Calculated properties

compound & space group & case & functional & remark & result \\
\hline
BiLa4Te7(110) surface & No. 115 & - & r2SCAN+rVV10 & - & surface energy 0.7 J/m2 \\
MoV6(41-50) surface & No. 148 & - & DFT (r2SCAN) & - & work function 4.2 eV \\
SnHf3O8 & No. 3 & temperature: 300 & Boltzmann equation in the hybrid HSE06 & - & mean lattice thermal conductivity at 300 K by the Boltzmann equation in HSE06 12.17 W/(m K); lattice thermal conductivity in its worst direction at 300 K by the Boltzmann equation in HSE06 9.16 W/(m K); ratio of the best direction's lattice thermal conductivity to the worst's at 300 K by the Boltzmann equation in HSE06 1.52; mean width of the phonons, as a share of their frequency, at 300 K by the Boltzmann equation in HSE06 1.30 %; share of the lattice thermal conductivity that is tunnelling between modes at 300 K by the Boltzmann equation in HSE06 3.00 % \\
Cu5Ni3 & No. 65 & - & OFR2 & the magnetic order is undecided & largest atomic moment 0.20 μB; magnetisation 0.00 T; size of the spin polarisation at Fermi level 0.00 %; lead of parallel spins over the best other order -2 meV per magnetic atom \\